Computed values

formula  case  method  remark  electric quadrupole coupling constant C_Q of the O-17 nucleus [MHz]
glassy InGaZnO<sub>4</sub>  O atom (bonded to 1 In, 2 Ga and 1 Zn; 3.76 Å from the defect) at an O vacancy (charge 0; the missing O was bonded to 1 In, 1 Ga and 1 Zn; nearest metals In at 1.8 Å, Zn at 1.9 Å, Ga at 2.3 Å, In at 2.9 Å and In at 3.5 Å)  HSE06 on r2SCAN geometries  such values missed their lab check; a learned potential made the glass  -3.40